Simulation summary

formula  space group  case  theory  remark  result
TaRuAs  F-43m  Se on As's site  r2SCAN with HSE06 band edges  -  charge-state transition level (0/+) referenced to the VBM 1.32 eV; charge-state transition level (0/+) under the CBM 0.00 eV
PbCl2-type calcium fluoride  -  F self-interstitial (Fᵢ)  r2SCAN with HSE06 band edges  -  charge-state transition level (0/+) referenced to the VBM 1.41 eV; charge-state transition level (0/+) under the CBM 8.61 eV; charge-state transition level (-/0) referenced to the VBM 2.64 eV; charge-state transition level (-/0) under the CBM 7.38 eV
FeB2O4  P-1  (011) surface, ending in B over 2 O  r2SCAN+U  -  local magnetic moment of the topmost Fe atoms 3.45 μB
magnesium orthotellurate  R3, No. 146  self-trapped electron polaron  DFT-r2SCAN  -  polaron binding energy 0.63 eV; trap level below the conduction band edge 2.27 eV; energy cost of the lattice distortion 1.64 eV; hopping barrier 0.61 eV
Sr7Hf(BO3)6  R-3  (11-20) surface, ending in O over half a plane of Sr and Sr, from the bulk band edges  DFT-HSE06  -  electron affinity χ -0.9 eV
SrPtSb (strontium platinum antimonide)  P-6m2, No. 187  (10-10)-oriented surface, a half-occupied layer of Sr termination above Sb  r2SCAN+rVV10  -  work function Φ 3.1 eV
TaO2I  Cmcm  -  r2SCAN+rVV10  -  area-normalized exfoliation energy 17.3 meV Å⁻²; exfoliation energy per atom 31 meV/atom; ionization potential of the 2D sheet 5.79 eV
SrMgGe (strontium magnesium germanide)  Pnma, No. 62  Li atom occupying a Sr lattice site (LiSr)  DD-RSH-CAM  -  charge-state transition level (-/0) referenced to the VBM 0.00 eV; charge-state transition level (-/0) under the CBM 0.30 eV
intermetallic Nb₅GaSn₂  I4/mcm, No. 140  dilute-limit Mn incorporation  DFT-r2SCAN  it replaces Nb  enthalpy of solution at saturation 0.23 eV; solute relaxation volume -2.9 Å³ per solute atom; solute magnetic moment 3.5 μB
monoclinic zirconium oxide  P2₁/c, No. 14  Ga atom occupying a Zr lattice site paired with a Ta atom occupying a Zr lattice site (GaZr–TaZr)  PBE0  -  association energy for (Ga_{Zr}-Ta_{Zr})⁺ formed from Ga_{Zr}⁰ + Ta_{Zr}⁺ (positive if bound) 0.13 eV; association energy for (Ga_{Zr}-Ta_{Zr})⁰ formed from Ga_{Zr}⁻ + Ta_{Zr}⁺ (positive if bound) 0.36 eV; association energy for (Ga_{Zr}-Ta_{Zr})⁻ formed from Ga_{Zr}⁻ + Ta_{Zr}⁰ (positive if bound) 0.12 eV
iron pyroborate(01-1)  P-1, No. 2  O termination above Fe, from the bulk band edges  r2SCAN+U  -  ionization potential 5.2 eV
c-boron nitride  -  C atom occupying a B lattice site paired with a missing B atom (CB–VB)  DFT-HSE06  -  net spin magnetic moment ms at defect charge +1 3 μB; net spin magnetic moment ms at defect charge 0 2 μB; net spin magnetic moment ms at defect charge -1 1 μB; net spin magnetic moment ms at defect charge -2 0 μB
MgSnAsP(010)  Cc, No. 9  SnAsP termination above Mg, from the bulk band edges  DFT-HSE06  -  ionization potential 5.6 eV
Ca4FeN4  Ibca  (011) surface, ending in N over half a plane of N, Ca, Fe, Ca, Ca, 2 N, 2 Ca and N, from the bulk band edges  DFT-HSE06  -  ionization potential 3.5 eV
Sr₂SiO₃Cl₂(100)  I4/m, No. 87  a half-occupied layer of Sr₄O₄Cl₂ termination above Si, from the bulk band edges  DFT-HSE06  -  electron affinity χ -0.1 eV
InAs₂Se₆(11-1)  C2/c, No. 15  Se termination above Se and AsSe₂  r2SCAN+rVV10  -  surface energy σ 0.2 J/m2